Simulation summary

WSn₃S₄Se₄ (R3m, rhombohedral), substitutional P impurity at the S site (next to 3 Sn), 1/8 substitution
functional: DFT-HSE06
ΔE_sub: 1.46 eV

W₃RhB₃ (Cmcm, orthorhombic), neutral W-on-Rh antisite defect, pure-element reservoirs, 42-atom supercell
functional: DFT-HSE06
remark: doubtful: it includes the strain energy of another functional's geometry
defect formation enthalpy ΔHf: 1.50 eV

WRu₃ (I4/mmm, tetragonal), (100) surface plane, 9.5 Å thick layer
functional: optB88-vdW
workfunction: 4.94 eV

MgNi₆AsP₃ (Amm2, orthorhombic)
functional: MACE-MPA-0 (machine-learned potential)
transverse acoustic velocity vT in polycrystalline form: 2.567 km/s
θD from elastic constants: 372.9 K